Computed values

Q: What does DFT (r2SCAN) give for Zn substituting for In in ScZrIn in P63/mmc (1 in 12) (remark: doubtful: the cells may differ in a second way, such as a distortion that only some of them made, so their differences needn't come from the stated change)?
A: The D(E) averaged from about 0.4 eV below to about 0.4 eV above EF is 1.098 states/eV per atom.